Computed values

PbCaK2Br6 (P2_1/c) by r²SCAN+rVV10 -> Ca NQCC (absolute value) 0.399 MHz, highest zero-field quadrupole resonance frequency of the Ca nuclei 0.086 MHz, principal EFG component Vzz at the Pb site 2.80 ×10²¹ V/m², (Vxx − Vyy)/Vzz at the Pb site 0.84
InRh5Nb4 (P4/mmm) by r2SCAN meta-GGA -> 5p orbital population per In atom (occupied states) 2.1, In 5p-band center vs. EF (occupied states) -4.07 eV
PuPaCs2S4 (P2/m) by r²SCAN+rVV10 -> minimum Pa–S interatomic distance 2.74 Å, minimum Pu–S interatomic distance 2.84 Å, minimum Cs–S interatomic distance 3.43 Å
Pb3I4Br2 (R-3m) by r²SCAN shifted to the HSE06 gap with spin–orbit coupling -> computed blueshift of the absorption onset from the bandgap 0.25 eV, photon energy at which the direct absorption coefficient reaches 10 μm⁻¹ 2.86 eV, direct-transition absorption coefficient α(589 nm) 0.00 per μm, photovoltaic efficiency limit of a 0.5 μm film from direct optical transitions 15.6 %
Mg2AgZn3 (Fmmm) by r2SCAN meta-GGA -> avg. Bader vol. (Mg) 6.3 Å^3, avg. Bader vol. (Ag) 26.1 Å^3, avg. Bader vol. (Zn) 20.8 Å^3
RuInZn2O6 (C2/c) by r2SCAN meta-GGA -> volume 12 Å3/atom
SnSe5 (C2/m) by r²SCAN+rVV10 -> mh* along b 0.34 m0, valence-band hole effective mass at an angle of 29° to the reciprocal axis a* 0.74 m0, effective mass of holes at 29° to the c-axis 0.97 m0
PtTl2Br4Cl2 (C2/m) by r²SCAN+rVV10 shifted to the HSE06 gap -> refractive index extrapolated to infinite wavelength 2.31, optical permittivity ε_opt 5.32, optical constant n at 589 nm 2.49, birefringence in the long-wavelength limit 0.104, birefringence (λ = 589 nm) 0.173, photon energy at which the direct absorption coefficient reaches 1 μm⁻¹ 2.52 eV